Within DFT-PBE, Zn3SSe2 [P-3m1] (at 3 GPa) is found to have a mean density of states in a window of roughly ±0.2 eV centred on EF of 0.225 states/eV per atom.